Within GGA-PBEsol, CuInO2 [P6_3/mmc] (fixed CuScO2 cell) is found to have a Hill shear modulus of 23.38 GPa, an aggregate Young's modulus Y (VRH) of 67.38 GPa, an elastic modulus C11 of 230.1 GPa, an elastic modulus C12 of 121.0 GPa and an elastic modulus C13 of 171.9 GPa.

Within GGA-PBE, B1 KI is found to have a Hill shear modulus of 6.08 GPa, an aggregate Young's modulus Y (VRH) of 15.35 GPa, an elastic modulus C11 of 24.45 GPa, an elastic modulus C12 of 3.95 GPa and an elastic modulus C44 of 4.22 GPa. Experiment gives it a shear modulus of 6.21 GPa, a Young's modulus of 15.34 GPa (NaCl structure, polycrystal, 298 K, Voigt-Reuss-Hill average of single-crystal constants, from single-crystal elastic constants), a C11 of 26.7 GPa (single crystal, 293 K, ultrasonic), a C12 of 4.5 GPa (295 K) and a C44 of 3.8 GPa (single crystal, 298 K).